DFT results

Calculations on BaSe4Zr2 [Cmcm] with r2SCAN+rVV10 yield a density of states at the Fermi level of 0.39 per eV per atom.
Calculations on Br4H2Mn [P-1] with r2SCAN+U+rVV10 yield a VB1–VB2 splitting in the spin channel of the VBM of 0.60 eV.
Calculations on ScZnAl2 [P4/mmm] with r²SCAN yield an average volume of scandium atoms by Bader partitioning of 11.4 Å³, an average volume of zinc atoms by Bader partitioning of 19.2 Å³ and an average volume of aluminum atoms by Bader partitioning of 18.2 Å³.
With r2SCAN+rVV10, we obtain for the 121Sb Mössbauer effect in ordered Y2BiSb0.5As0.5 [P2/m] a Sb Mössbauer isomer shift with respect to InSb of 1.50 mm/s, a Sb quadrupole interaction eQV_zz of 0.49 mm/s, a Sb-site V_zz of -1.11 ×10²¹ V/m² and a (V_xx − V_yy)/V_zz at the Sb site of 0.63.
Calculations on Ni2Pt3 [P-1] with r²SCAN yield a modulus of the Ni atomic spin moment with SO coupling of 0.99 Bohr magnetons, a modulus of the Pt atomic spin moment with SO coupling of 0.31 Bohr magnetons and a spin contribution to the total magnetic moment with SOC of 2.74 μB per formula unit.
Calculations on CsCuHfSe2Te [P2_1/m] with r2SCAN+rVV10 yield a nearest-neighbour bond length d(Cu–Se) of 2.48 angstrom, a nearest-neighbour bond length d(Hf–Se) of 2.59 angstrom, a nearest-neighbour bond length d(Cu–Te) of 2.60 angstrom and a nearest-neighbour bond length d(Cs–Se) of 3.56 angstrom.
Calculations on BaPdZn [P6_3/mmc] with r²SCAN yield a plasma energy ħω_p of 4.15 eV, a root-mean-square Fermi velocity of 6.63 ×10⁵ m/s, a product of electrical resistivity ρ and carrier mean free path λ of 20.0 ×10⁻¹⁶ Ω m², a smallest principal plasma frequency of 3.42 eV, a maximum plasma frequency of 4.47 eV and a product of bulk resistivity and mean free path (ρ_0λ) along the optimal axis of 17.8 ×10⁻¹⁶ Ω m².
With HSE, we obtain for ordered KTe0.5Se1.5 [P2_1/c] a calculated direct band gap of 2.62 eV, a calculated band-gap energy (incl. SOC) of 2.46 eV and a calculated direct gap E_g,dir with spin-orbit coupling included of 2.57 eV.
Calculations on Mo3Ta2Ti2 [C2/m] with r²SCAN (remark: metallic, and in good metals electrons carry most of the heat) yield a bulk-to-shear modulus ratio of 2.98, a longitudinal sound velocity of 5.19 km s⁻¹, a speed of sound (transverse waves) of 2.50 km s⁻¹, a mean acoustic wave velocity of 2.81 km s⁻¹, a characteristic Debye temperature Θ of 329 K and a minimal lattice thermal conductivity (k_min) of 0.88 W/m·K.
Calculations on CaMnOS [P6_3mc] with r²SCAN yield a volume of 17.8 Å³/atom.
Calculations on BaPdSiSn2 [I4mm] with r²SCAN yield a volume of 24.6 Å³/atom.
With r2SCAN shifted to the HSE06 gap, we obtain for KO7P2Sc [P2_1/c] a long-wavelength limit of the optical refractive index n_∞ of 1.59, a high-frequency dielectric constant of 2.52, a refractive index at a wavelength of 589 nm of 1.60, a birefringence in the long-wavelength limit of 0.024, a birefringence at a wavelength of 589 nm of 0.026 and an Abbe number (ν_d) of 66.
With r²SCAN, we obtain for Al2MnTi8 [Immm] a nearest-neighbour bond length d(Ti–Mn) of 2.33 angstrom, a nearest-neighbour bond length d(Ti–Al) of 2.80 angstrom and a closest Ti–Ti contact distance of 2.80 angstrom.
With r²SCAN, we obtain for CuNi5Zn3 [P-62m] a d(log moment)/d(log volume) of 3.73 and a bulk modulus under hydrostatic loading of 173 GPa.
Calculations on GeSb4Se3Y8 [R-3m] with r2SCAN+rVV10 yield an imaginary part of the interband dielectric function at 0.5 eV of 5.3, an imaginary part of the interband dielectric function at 0.75 eV of 1.8, an imaginary part of the interband dielectric function at 1 eV of 4.1, an imaginary part of the interband dielectric function at 1.25 eV of 7.9, an imaginary part of the interband dielectric function at 1.5 eV of 7.3 and an imaginary part of the interband dielectric function at 2 eV of 8.5.
Calculations on Ge2Pt7V [I4/mmm] with r²SCAN yield a G-modulus of 70.7 GPa, an E of 191 GPa, a Poisson's ratio (μ) of 0.35, a theoretical density of 16.3 g cm⁻³, a bulk modulus under hydrostatic loading of 211 GPa and an elastic anisotropy (universal index) of 0.85.